Ca3(BH4)3(BO3) (Cmc21), electrons
functional: HSE06 with spin–orbit coupling
highest power factor over relaxation time (300 K): 3.9 ×10¹⁰ W/(m K² s)
highest power factor over relaxation time (600 K): 11 ×10¹⁰ W/(m K² s)
highest power factor over relaxation time (900 K): 18 ×10¹⁰ W/(m K² s)

NaFeAs (P4/nmm)
functional: r2SCAN
mean phonon frequency (Na): 163 cm-1
mean phonon frequency (Fe): 181 cm-1
mean phonon frequency (As): 157 cm-1

rhombohedral FeAlF6 (R-3)
functional: r²SCAN+U
net moment: 0.00 μB/atom

hexagonal W2SeS3 (P-6m2)
functional: r²SCAN+rVV10
mean on site force constant (W): 426 N/m
mean on site force constant (Se): 221 N/m
mean on site force constant (S): 222 N/m